Computed values

Compound	Space group	Method	Formation energy per atom [eV/atom]
Zn3Sb2P4	I2_12_12_1, no. 24	r²SCAN+rVV10	-0.1
GeNb2O7	C2, no. 5	r²SCAN+rVV10	-2.6
SrMg5Ge3	P6_3/m, no. 176	r2SCAN meta-GGA	-0.4
P4O9	Pnma	r²SCAN+rVV10	-2.0